Relaxed structures from a DFT study of these cases:
- bulk polar (Pca21) Hf0.5Zr0.5O2; ordered alloy, stress-free
- bulk rutile RuO2; stress-free
- a shorted capacitor of polar (Pca21) Hf0.5Zr0.5O2 (001) between O-ended RuO2(100) electrodes; 8 cation planes thick, ordered alloy, rutile RuO2 strained to fit the film, abrupt single-domain model

They can include metastable forms, forms that only their symmetry keeps from distorting, and reference structures, such as a clean host or a free molecule. Many lattices were held, and may come from another functional. Learned potentials proposed many of the starting structures, and made any amorphous part.

A periodic stack of film and electrode (24 Hf, 3 N, 156 O, 30 Ru and 24 Zr atoms), relaxed in r2SCAN+rVV10 with its third lattice vector free:
237
Lattice="5.2453 0 0 0.0046 15.1053 0 -1.2754 6.1475 32.2278" pbc="T T T"
Hf 0.064 9.925 -0.001
Zr 2.585 12.622 0.027
O 3.406 1.018 0.739
O 0.73 1.565 0.688
O 3.582 11.01 0.683
O 0.761 6.59 0.809
O 3.374 5.999 0.937
O 0.987 11.526 0.892
O 3.998 3.609 1.063
O 4.087 8.584 1.063
O 1.38 14.055 1.068
O 1.34 4.028 1.169
O 4.06 13.639 1.194
O 1.449 8.918 1.266
Hf 0.093 2.628 2.409
Zr 2.795 10.05 2.441
Zr 2.714 4.948 2.548
Hf 0.12 7.64 2.528
Hf 0.206 12.675 2.49
Zr 2.763 15.082 2.461
O 4.511 0.954 3.213
O 1.86 1.64 3.171
O 4.565 11.017 3.218
O 1.959 11.71 3.238
O 4.482 5.992 3.315
O 1.834 6.626 3.286
O 3.799 3.58 3.711
O 1.126 3.951 3.739
O 3.793 8.659 3.685
O 3.836 13.688 3.72
O 1.197 14.069 3.696
O 1.162 9.014 3.761
Zr 2.409 2.592 5.01
Hf 5.047 4.962 5.033
Zr 2.424 7.658 5.027
Hf -0.186 10.006 5.024
Zr 2.464 12.691 5.033
Hf -0.191 15.024 4.994
O 0.665 1.608 5.742
O 3.294 10.963 5.698
O 0.666 11.708 5.698
O 3.294 16.002 5.691
O 3.297 5.942 5.758
O 0.68 6.628 5.79
O 4.003 3.581 6.281
O 1.369 3.974 6.288
O 4.012 8.611 6.259
O 1.366 9.02 6.292
O 4.021 13.666 6.266
O 1.366 14.068 6.252
Hf 0.149 2.624 7.538
Hf 0.157 12.682 7.534
Zr 2.765 15.032 7.539
Zr 2.764 4.972 7.552
Hf 0.142 7.665 7.553
Zr 2.779 10.015 7.559
O 1.952 11.764 8.143
O 4.586 10.94 8.167
O 4.54 16.036 8.224
O 1.9 1.652 8.257
O 4.521 5.967 8.31
O 1.891 6.661 8.276
O 3.834 3.599 8.84
O 1.186 3.99 8.843
O 3.849 8.603 8.804
O 1.195 9.023 8.822
O 3.843 13.659 8.784
O 1.214 14.076 8.783
Hf -0.179 15.025 10.02
Zr 2.419 2.642 10.088
Hf -0.196 4.952 10.09
Zr 2.427 7.663 10.074
Hf -0.218 9.995 10.071
Zr 2.417 12.662 10.076
O 3.177 10.835 10.512
O 0.554 11.795 10.545
O 3.308 16.026 10.687
O 0.686 6.623 10.824
O 0.671 16.736 10.838
O 3.322 5.951 10.86
O 3.947 8.572 11.349
O 1.323 9.005 11.335
O 3.995 13.681 11.272
O 1.304 14.117 11.305
O 4.027 3.593 11.413
O 1.377 4.016 11.409
Zr 2.75 10.031 12.543
Hf 0.155 12.661 12.514
Zr 2.758 15.084 12.475
Hf 0.222 2.645 12.642
Hf 0.118 7.638 12.573
Zr 2.829 4.978 12.652
O 2.094 11.972 12.68
O 4.673 10.776 12.781
O 2.021 16.855 13.245
O 4.497 16.104 13.336
O 1.903 6.655 13.401
O 4.586 5.934 13.459
O 3.868 13.713 13.704
O 1.149 9.005 13.825
O 3.898 8.513 13.902
O 1.322 14.229 13.871
O 3.95 3.6 13.999
O 1.325 4.039 14.011
O 2.903 10.668 14.733
O 0.389 12.057 14.726
Zr 2.413 12.626 14.804
Hf -0.337 10.151 14.929
Hf -0.253 14.942 14.989
Zr 2.334 7.821 15.086
Hf -0.117 4.89 15.225
Zr 2.529 17.712 15.176
O 0.787 16.702 15.531
O 3.67 6.235 16.068
O 1.054 6.373 16.17
O 3.753 13.714 16.193
O 3.618 16.219 16.241
O 0.995 9.102 16.329
O 3.617 8.762 16.494
O 3.999 3.688 16.591
O 1.352 3.763 16.618
O 0.902 14.459 16.663
O 4.337 11.076 16.763
O 1.915 12.156 16.796
Hf -0.264 7.559 17.305
Hf 0.016 17.177 17.34
Zr 2.522 10.411 17.42
Hf 0.017 12.686 17.447
Zr 2.658 5.106 17.656
Zr 2.645 14.754 17.753
N 1.895 7.772 18.196
O 1.774 16.472 18.436
O 4.167 6.127 18.567
O 0.741 11.048 18.678
O 3.915 13.491 18.75
O 4.39 15.981 18.837
N 2.323 8.436 19.009
N 0.132 18.537 19.042
O 1.285 13.617 19.125
O 2.878 3.68 19.206
O -0.352 8.501 19.177
O 1.39 5.884 19.254
O 3.18 11.066 19.295
Ru 1.183 4.144 20.068
Ru 3.056 16.921 20.079
Ru 3.326 9.318 20.241
Ru 1.542 11.853 20.182
Ru -0.312 14.397 20.154
Ru -0.192 6.814 20.267
O 3.297 15.148 20.94
O -0.049 12.644 21.022
O -0.185 5.093 21.145
O 1.752 10.171 21.124
O 1.575 17.605 21.116
O 3.492 7.528 21.152
O 4.153 17.584 21.532
O 0.844 7.607 21.63
O 4.388 10.138 21.644
O 2.545 12.635 21.603
O 0.703 15.127 21.59
O 2.425 5.012 21.652
Ru 2.394 6.782 22.503
Ru 0.705 9.374 22.517
Ru 4.16 11.907 22.489
Ru 2.329 14.393 22.461
Ru 0.486 16.85 22.504
Ru 4.007 19.337 22.493
O 3.958 13.664 23.335
O 3.947 5.999 23.398
O 2.289 8.596 23.379
O 0.514 11.146 23.379
O 2.117 16.131 23.357
O 0.364 18.618 23.38
O 1.334 6.04 23.919
O -0.345 8.605 23.942
O 2.993 18.594 23.946
O 3.139 11.162 23.964
O 1.333 13.652 23.98
O -0.507 16.117 23.98
Ru -0.229 6.816 24.794
Ru 3.307 9.382 24.813
Ru 1.517 11.882 24.848
Ru 3.124 16.841 24.845
Ru 1.407 19.367 24.798
Ru -0.31 14.357 24.851
O 3.455 7.616 25.644
O -0.162 5.032 25.67
O 1.695 10.111 25.7
O -0.117 12.59 25.718
O 3.298 15.066 25.715
O 1.523 17.609 25.709
O 2.468 5.075 26.164
O 0.838 7.595 26.21
O -0.924 10.074 26.312
O 0.675 15.087 26.338
O 4.138 17.599 26.282
O 2.503 12.564 26.359
Ru 2.458 6.86 27.045
Ru 4.006 19.407 27.092
Ru 0.699 9.329 27.164
Ru 4.136 11.817 27.215
Ru 2.28 14.331 27.214
Ru 0.484 16.868 27.176
O 4.01 6.058 27.965
O 2.308 8.593 28.043
O 0.295 18.654 27.982
O 0.522 11.071 28.117
O 3.896 13.581 28.086
O 2.105 16.107 28.053
O 1.432 6.088 28.398
O 2.867 18.738 28.542
O -0.346 8.47 28.555
O -0.595 16.127 28.597
O 3.159 11.027 28.689
O 1.24 13.608 28.687
Ru -0.124 6.655 29.437
Ru 1.266 19.567 29.405
Ru 3.399 9.235 29.522
Ru 1.558 11.841 29.545
Ru -0.392 14.398 29.51
Ru 3.05 17.014 29.46
O 3.602 7.397 30.347
O 1.425 17.832 30.282
O 3.196 15.248 30.428
O 0.019 12.632 30.54
O -0.328 20.141 30.519
O 1.022 7.454 30.611
O 1.952 10.127 30.634
O -1.151 17.643 30.761
O -0.675 9.852 30.916
O 2.651 12.664 30.87
O 0.42 15.255 31.031
O 2.26 20.168 30.992
Zr 1.069 8.819 32.136
Hf 3.701 11.275 32.128
Hf 3.698 21.207 32.139
Zr 1.175 13.65 32.185

A periodic stack of film and electrode (24 Hf, 3 N, 156 O, 30 Ru and 24 Zr atoms), relaxed in r2SCAN+rVV10 with its third lattice vector free:
237
Lattice="5.2453 0 0 0.0046 15.1053 0 2.1783 1.1615 32.4628" pbc="T T T"
Hf 0.086 4.812 0.156
O 0.611 1.485 0.702
O 3.272 1.115 0.834
O 3.748 6.14 0.762
O 3.44 11.192 0.778
O 0.666 11.609 0.762
O 1.17 6.307 1.037
O 1.377 8.94 0.952
O 3.944 13.783 0.963
O 4.071 8.705 1.093
O 1.334 14.039 1.124
O 1.591 3.741 1.156
O 4.219 3.767 1.383
Hf 5.243 12.722 2.341
Zr 2.75 5.036 2.383
Hf 5.393 7.614 2.397
Zr 2.687 10.071 2.365
Zr 2.67 15.066 2.406
Hf 5.372 2.539 2.482
O 1.747 11.668 3.193
O 4.405 0.989 3.298
O 1.794 1.55 3.305
O 4.461 6.078 3.312
O 1.847 6.628 3.334
O 4.387 11.106 3.255
O 3.726 8.706 3.641
O 1.085 9.014 3.611
O 3.705 13.706 3.633
O 1.093 3.971 3.694
O 1.05 14.021 3.677
O 3.711 3.68 3.772
Hf 5.004 10.023 4.909
Zr 2.366 12.672 4.916
Zr 2.404 2.633 4.985
Hf 5.024 4.972 4.98
Zr 2.432 7.66 4.974
Hf 5.012 15.044 4.968
O 3.271 11.027 5.717
O 3.285 0.96 5.782
O 0.643 1.568 5.808
O 3.317 6.014 5.808
O 0.681 6.608 5.802
O 0.651 11.65 5.766
O 4.011 8.677 6.209
O 1.353 9.016 6.204
O 3.986 13.686 6.229
O 1.354 14.034 6.238
O 3.995 3.627 6.291
O 1.35 3.965 6.256
Hf 5.337 2.616 7.518
Zr 2.712 4.987 7.513
Hf 5.334 7.662 7.478
Zr 2.703 10.041 7.468
Hf 5.347 12.708 7.483
Zr 2.714 15.053 7.496
O 1.828 1.61 8.299
O 4.437 6.038 8.35
O 1.816 6.648 8.29
O 4.462 11.062 8.261
O 1.82 11.701 8.295
O 4.437 0.99 8.351
O 3.751 8.685 8.731
O 3.753 3.639 8.821
O 1.115 3.976 8.795
O 1.121 9.019 8.75
O 3.767 13.707 8.799
O 1.116 14.062 8.808
Zr 2.401 2.59 10.05
Hf 5.009 4.958 10.038
Zr 2.416 7.65 10.007
Hf 5.032 10.035 9.983
Zr 2.383 12.73 10.046
Hf 5.005 15.044 10.068
O 3.293 11.04 10.74
O 5.886 1.597 10.838
O 5.902 6.599 10.823
O 3.286 0.949 10.887
O 3.317 6.02 10.9
O 5.93 11.646 10.898
O 4.002 8.683 11.222
O 1.35 3.956 11.32
O 1.338 8.985 11.279
O 3.989 3.631 11.371
O 3.992 13.685 11.375
O 1.355 14.071 11.378
Hf 5.28 7.636 12.504
Zr 2.666 10.085 12.457
Hf 5.34 2.594 12.588
Zr 2.677 4.942 12.576
Hf 5.397 12.756 12.625
Zr 2.77 15.046 12.677
O 1.744 6.618 13.27
O 4.427 11.101 13.345
O 4.517 0.951 13.44
O 1.851 1.646 13.359
O 1.839 11.689 13.403
O 4.292 6.149 13.612
O 3.71 8.725 13.666
O 1.1 8.96 13.807
O 3.737 3.63 13.92
O 1.069 3.999 13.857
O 3.848 13.655 13.951
O 1.201 14.085 13.956
Zr 2.457 7.604 14.947
Hf 5.002 10.013 14.953
Zr 2.352 2.585 15.169
Hf 4.895 4.891 15.189
Zr 2.415 12.702 15.233
Hf 4.998 14.966 15.273
O 3.29 0.924 15.804
O 6.265 6.345 15.91
O 6.134 11.395 15.891
O 3.878 8.757 16.102
O 6.069 1.347 16.23
O 3.564 11.206 16.201
O 6.3 3.835 16.318
O 3.62 6.278 16.28
O 1.251 8.811 16.334
O 3.736 3.685 16.506
O 3.84 13.725 16.538
O 1.195 13.828 16.49
Hf 5.1 7.617 17.385
Zr 2.221 5.19 17.469
Hf 5.108 12.287 17.515
Zr 2.527 9.862 17.63
Zr 2.459 15.17 17.682
Hf 5.368 2.632 17.813
O 3.857 1.277 18.372
O 5.658 5.964 18.359
O 1.552 11.38 18.463
O 1.814 3.552 18.64
O 3.601 8.434 18.555
O 4.149 10.974 18.818
O 6.17 8.577 18.933
O 5.178 13.693 18.85
O 6.316 1.063 18.979
O 2.794 6.014 19.234
O 2.62 13.736 19.154
O 4.442 3.592 19.344
Ru 6.367 6.797 20.1
Ru 4.561 9.331 20.077
Ru 2.753 11.914 20.064
Ru 4.61 1.788 20.227
Ru 2.835 4.263 20.215
Ru 6.287 14.411 20.151
O 4.758 7.572 20.922
O 2.936 10.103 20.876
O 3.013 2.507 21.027
O 6.469 5.055 20.99
O 6.479 12.67 21
O 4.72 15.147 21.022
O 2.091 7.574 21.53
O 5.571 10.115 21.479
O 3.841 12.606 21.486
O 3.839 5.042 21.618
O 2.104 15.139 21.567
O 5.618 2.538 21.652
Ru 3.698 6.841 22.405
Ru 1.924 9.349 22.37
Ru 5.418 11.856 22.401
Ru 3.704 14.364 22.433
Ru 1.983 1.786 22.474
Ru 5.455 4.319 22.468
O 3.54 8.614 23.241
O 3.589 1.026 23.331
O 1.833 3.579 23.32
O 5.298 6.102 23.291
O 1.788 11.109 23.255
O 5.313 13.631 23.296
O 6.216 1.067 23.927
O 2.676 6.103 23.917
O 6.159 8.603 23.879
O 4.397 11.094 23.854
O 2.688 13.595 23.856
O 4.449 3.589 23.953
Ru 4.533 9.333 24.737
Ru 2.791 11.832 24.721
Ru 6.38 14.378 24.736
Ru 4.608 1.811 24.782
Ru 2.823 4.324 24.798
Ru 6.29 6.825 24.767
O 6.435 5.044 25.647
O 4.659 7.569 25.627
O 2.921 10.066 25.602
O 6.456 12.607 25.592
O 4.832 15.148 25.601
O 2.984 2.545 25.656
O 3.823 12.623 26.12
O 2.024 7.569 26.243
O 5.545 10.124 26.185
O 2.222 15.122 26.173
O 5.611 2.492 26.291
O 3.824 5.046 26.266
Ru 3.864 14.412 27.031
Ru 2.011 1.736 27.132
Ru 5.422 4.261 27.135
Ru 3.639 6.827 27.113
Ru 1.87 9.344 27.078
Ru 5.387 11.932 27.053
O 5.205 6.064 27.937
O 6.901 11.097 27.863
O 3.671 1.019 27.991
O 7.052 3.488 27.988
O 3.467 8.614 28.01
O 5.408 13.637 28.061
O 4.302 11.141 28.419
O 2.784 13.719 28.376
O 2.581 6.001 28.506
O 6.057 8.673 28.532
O 4.405 3.494 28.623
O 6.326 16.032 28.644
Ru 2.677 12.043 29.284
Ru 2.776 4.262 29.413
Ru 6.227 6.853 29.366
Ru 4.508 9.471 29.411
Ru 4.714 1.695 29.466
Ru 6.599 14.247 29.57
O 6.204 4.985 30.088
O 2.888 10.363 30.223
O 4.714 7.749 30.446
N 3.892 12.666 30.514
O 3.186 2.493 30.572
O 6.488 12.517 30.572
N 7.258 7.692 30.66
O 5.233 15.142 30.713
O 5.808 2.49 30.848
O 3.339 5.112 31.081
O 5.578 10.102 31.069
O 2.572 14.838 31.068
N 2.504 8.397 31.391
O 5.996 4.976 31.509
O 4.03 11.94 31.502
Hf 6.971 1.311 32.079
Zr 4.407 3.517 32.051
Hf 7.099 11.223 32.233
Zr 4.47 13.944 32.345
Zr 4.785 8.731 32.367
